Nb3Au (space group Pm-3n), +1.5% uniaxial strain along [001] by rSCAN -> density of electronic states g(E) within roughly 0.2 eV on either side of the Fermi level 1.436 states/eV per atom
Co2NiGa (space group P4/mmm), lattice parameters set to Pt2NiGa values by DFT (LDA) -> calculated band-gap energy 0.0 eV